{"formula": "In4TeSe2S", "sg": "Cm", "xc": "PET-MAD-S 1.6+D3(BJ) (machine-learned potential)", "E_f [eV/atom]": -0.62}
{"formula": "HgTe", "sg": "P4₂/mnm, tetragonal", "xc": "PET-MAD-S 1.6 (machine-learned potential)", "E_f [eV/atom]": -0.16, "experimental value": "HgTe (F-43m): formation enthalpy -33.9 kJ/mol (298 K)"}